Fe2O3 in R-3c, -1.5% biaxial strain in the (0001) plane by MACE-MPA-0 (machine-learned potential) => total energy per atom referenced to zero strain 4.594 meV per atom, average in-plane normal stress (+ tensile, − compressive) -4.454 GPa
tungsten molybdenum nitride WMoN2 in Imm2, orthorhombic, +1% [100] uniaxial strain by SevenNet-l3i5 (machine-learned potential) => total energy per atom referenced to zero strain 1.059 meV per atom, σ (uniaxial, tension positive) 3.269 GPa
TiSnS2Se2, two-dimensional structure, biaxial strain ε_∥ = +1% by SevenNet-l3i5 (machine-learned potential) => total energy per atom referenced to zero strain 1.643 meV per atom, mean in-plane stress (σ_xx + σ_yy)/2 (negative in compression) 0.658 N/m
GeSi2N4 in Cc, monoclinic, -3% (001) biaxial strain by DFT (PBE) => total energy per atom referenced to zero strain 30.43 meV per atom, average in-plane normal stress (+ tensile, − compressive) -16.09 GPa
tantalum niobium carbide Ta4NbC5 in R-3m, rhombohedral, under biaxial strain of +3% in the (0001) plane, other dimensions fixed by SevenNet-0 (machine-learned potential) => total energy per atom referenced to zero strain 40.70 meV per atom, average in-plane normal stress (+ tensile, − compressive) 18.22 GPa
C15 ZrV2, -0.5% (110) biaxial strain by SevenNet-l3i5 (machine-learned potential) => total energy per atom referenced to zero strain 0.046 meV per atom, average in-plane normal stress (+ tensile, − compressive) -0.086 GPa
zinc oxide ZnO, +0.8% [1-100] uniaxial strain by r²SCAN+D3(BJ)-ATM => total energy per atom referenced to zero strain 0.277 meV per atom, σ (uniaxial, tension positive) 0.948 GPa
Al4P3Sb in Cm, +2.4% shear strain between [010] and [001] by DFT (PBEsol) => total energy per atom referenced to zero strain 1.757 meV per atom, τ_shear 1.046 GPa
In4P2AsSb in R3m, rhombohedral, -0.8% (0001) biaxial strain by PBE+D3 => total energy per atom referenced to zero strain 1.259 meV per atom, average in-plane normal stress (+ tensile, − compressive) -0.875 GPa
Mo2STe3 in Imm2, orthorhombic, +0.5% (010) biaxial strain by optB88-vdW => total energy per atom referenced to zero strain 0.635 meV per atom, average in-plane normal stress (+ tensile, − compressive) 0.795 GPa
SnSiGe2 in Pm, monoclinic, +1.5% (100) biaxial strain by SevenNet-0 (machine-learned potential) => total energy per atom referenced to zero strain 2.191 meV per atom, average in-plane normal stress (+ tensile, − compressive) 0.918 GPa
lithium magnesium gallium germanide LiMgGa2Ge2 in P3m1, trigonal, +6.75% [0001]/[1-100] shear strain by MACE-MPA-0 (machine-learned potential) => total energy per atom referenced to zero strain 4.376 meV per atom, τ_shear 1.097 GPa
In4PAs2Sb in Amm2, -1.6% uniaxial strain along [010] by DFT (PBE) => total energy per atom referenced to zero strain 1.651 meV per atom, σ (uniaxial, tension positive) -1.087 GPa
1T-HfSe2 in P-3m1, trigonal, under biaxial strain of +1.6% in the (0001) plane, other dimensions fixed by optB88-vdW => total energy per atom referenced to zero strain 5.977 meV per atom, average in-plane normal stress (+ tensile, − compressive) 2.282 GPa
TiTaAl2 in P3m1, +2.4% biaxial strain in the (0001) plane by DFT (PBE) => total energy per atom referenced to zero strain 14.19 meV per atom, average in-plane normal stress (+ tensile, − compressive) 5.513 GPa
intermetallic WMo5 in P4/mmm, tetragonal, -1.6% [001] uniaxial strain by EAM (force field) => total energy per atom referenced to zero strain 4.790 meV per atom, σ (uniaxial, tension positive) -6.054 GPa
Ga2AlPAs2 in I-4m2, tetragonal, +2% (001) biaxial strain by GFN1-xTB (tight binding) => total energy per atom referenced to zero strain 4.629 meV per atom, average in-plane normal stress (+ tensile, − compressive) 1.568 GPa
Rb2Cr2O7 in C2/c, -1.5% uniaxial strain along [010] by DFT-LDA => total energy per atom referenced to zero strain 0.705 meV per atom, σ (uniaxial, tension positive) -0.637 GPa
intermetallic Fe3Co4Pt in Cmmm, orthorhombic, +2.4% axial strain along [001] at fixed cross-section by EAM (force field) (remark: doubtful: it relaxed to a cell whose proportions differ from the given one's by over 8%) => total energy per atom referenced to zero strain 7.162 meV per atom, σ (uniaxial, tension positive) 8.158 GPa
Ge3Sb2S3Te3 in Cm, monoclinic, -1.5% (100) biaxial strain by SevenNet-l3i5 (machine-learned potential) => total energy per atom referenced to zero strain 2.172 meV per atom, average in-plane normal stress (+ tensile, − compressive) -0.822 GPa
GaAlAsSb in P3m1, trigonal, +2% (0001) biaxial strain by PBE+D4 => total energy per atom referenced to zero strain 8.508 meV per atom, average in-plane normal stress (+ tensile, − compressive) 2.636 GPa
potassium rubidium gold oxide KRbAu2O4 in Amm2, orthorhombic, under biaxial strain of -3% in the (001) plane, other dimensions fixed by DFT (PBEsol) => total energy per atom referenced to zero strain 14.57 meV per atom, average in-plane normal stress (+ tensile, − compressive) -3.663 GPa
yttrium scandium oxide YScO3 in P63/mmc, hexagonal, under biaxial strain of +2.4% in the (10-10) plane, other dimensions fixed by DFT (PBE) => total energy per atom referenced to zero strain 15.19 meV per atom, average in-plane normal stress (+ tensile, − compressive) 7.256 GPa
Cd3Hg2S2Te3 in Cm, -1.5% biaxial strain in the (001) plane by PET-OMat-S (machine-learned potential) => total energy per atom referenced to zero strain 1.931 meV per atom, average in-plane normal stress (+ tensile, − compressive) -0.648 GPa
ZrTiO4 in Pmn21, -0.8% biaxial strain in the (010) plane by rigid-ion Morse (force field) => total energy per atom referenced to zero strain 1.329 meV per atom, average in-plane normal stress (+ tensile, − compressive) -1.390 GPa
thorium osmium silicide ThOs2Si2 in I4/mmm, tetragonal, +3% [001] uniaxial strain by SevenNet-0 (machine-learned potential) => total energy per atom referenced to zero strain 6.649 meV per atom, σ (uniaxial, tension positive) 3.980 GPa
wurtzite AlAs in P63mc, hexagonal, -0.75% [1-100] uniaxial strain by DFT-LDA => total energy per atom referenced to zero strain 0.457 meV per atom, σ (uniaxial, tension positive) -0.818 GPa
potassium tantalum niobium oxide K2TaNbO6 in R3m, rhombohedral, +0.75% (0001) biaxial strain by PET-OMat-S (machine-learned potential) => total energy per atom referenced to zero strain 1.241 meV per atom, average in-plane normal stress (+ tensile, − compressive) 1.949 GPa
Cd2ZnSeTe2 in Imm2, +4.5% shear strain between [010] and [001] by Stillinger-Weber (force field) => total energy per atom referenced to zero strain 5.448 meV per atom, τ_shear 1.296 GPa
rock-salt HfC in Fm-3m, -0.5% biaxial strain in the (001) plane by SevenNet-0 (machine-learned potential) => total energy per atom referenced to zero strain 1.209 meV per atom, average in-plane normal stress (+ tensile, − compressive) -3.121 GPa
intermetallic NiFe in R-3m, rhombohedral, -1.6% (0001) biaxial strain by EAM (force field) => total energy per atom referenced to zero strain 7.040 meV per atom, average in-plane normal stress (+ tensile, − compressive) -6.909 GPa
Ga3B3N5As in Cm, monoclinic, +1.6% [100] uniaxial strain by DFT (PBEsol) => total energy per atom referenced to zero strain 0.979 meV per atom, σ (uniaxial, tension positive) 2.006 GPa